Calculated properties

Q: What does DFT-PBEsol give for a (001) slab of cubic NiSbTe [No. 198] (thickness t = 9.4 Å)?
A: The work function is 4.44 eV.

Task: estimate the SG4 result for a (010) film of NiCu2Al2 (about 7 Å thick ({001} on the underlying tetragonal axes), with Ga for the outermost Al).
Answer: work function 4.43 eV

Task: estimate the DFT (LDA) result for a (100) slab of tetragonal MgMnGe [No. 129] (thickness t = 9.6 Å).
Answer: work function 4.24 eV

Q: What does DFT (r2SCAN) give for a (100) slab of tetragonal Y3CBi [No. 127] (thickness t = 6.9 Å)?
A: The work function is 2.87 eV.

Q: What does HISS give for a (10-10) slab of rhombohedral W6Ag [No. 148] (thickness t = 10.3 Å)?
A: The work function is 4.87 eV.

Q: What does r2SCAN+rVV10 give for a (100) slab of monoclinic Ca4PdIn [No. 15] (thickness t = 8.5 Å)?
A: The work function is 2.57 eV.

Task: estimate the hybrid DFT (HSE06) result for the (010) surface of MgNiSi [Pnma] (11.9 Å film).
Answer: work function 4.52 eV

Q: What does HSEsol give for a (010) slab of monoclinic Sc3Hf2ZrN6 [No. 12] (thickness t = 4.8 Å)?
A: The work function is 2.80 eV.

Q: What does HSE12 give for the (110) surface of WPd4Au [Pmmm] (9.1 Å film)?
A: The work function is 4.87 eV.

Q: What does r2SCAN+SOC give for a (101) slab of tetragonal YCu4Zn2 [No. 139] (thickness t = 11.6 Å)?
A: The work function is 4.59 eV.

Q: What does r2SCAN+rVV10 give for a (11-20) slab of rhombohedral Ni2CuAl5 [No. 160] (thickness t = 5.6 Å)?
A: The work function is 4.39 eV.

Q: What does DFT (r2SCAN) give for a (110) slab of tetragonal CoPtNi2Al4 [No. 99] (thickness t = 10.2 Å)?
A: The work function is 4.89 eV.

Q: What does r2SCAN+rVV10 give for a (001) slab of orthorhombic Sr2FeO3 [No. 71] (thickness t = 12.4 Å)?
A: The work function is 1.36 eV.

Task: estimate the DFT-PBEsol result for a (001) slab of tetragonal Hf5C4N [No. 87] (thickness t = 6.9 Å).
Answer: work function 3.45 eV

Q: What does hybrid DFT (HSE06) give for a (10-10) slab of hexagonal PtAs [No. 194] (thickness t = 6.7 Å)?
A: The work function is 5.06 eV.

Q: What does DFT (LDA) give for a (110) slab of tetragonal Zr5Zn4Ga [No. 123] (thickness t = 8.7 Å)?
A: The work function is 4.08 eV.